clean TiN(100) surface, reaction RuCpEt(CO)2 → Ru(C5H5)Et(CO)* + CO* (RuCpEt(CO)2 = dicarbonyl(cyclopentadienyl)(ethyl)ruthenium) at a full inhibitor layer of acetylacetone (enol) (bound by Hacac → C5H7O2* + ½ H2; 3.4 per nm²), less one molecule per cell,, lateral cell area: 1.78 nm²
functional: r2SCAN+rVV10
remark: an unconfirmed saddle
Bader charge of the reacting Ti atom at the transition state: 1.86 e
Bader charge of the reacting Ru atom at the transition state: 0.83 e
Bader charge of the reacting C atom at the transition state: 0.82 e